Ba2TiO4 (P21/c)
functional: LAK
calculated least direct gap: 4.83 eV

Pb$_{2}$RbCl$_{5}$ (P2$_{1}$/c), cell and ions relaxed in r2SCAN+rVV10
functional: HSE06
calculated least direct gap: 4.73 eV
observed: band gap 4.83 eV (monoclinic)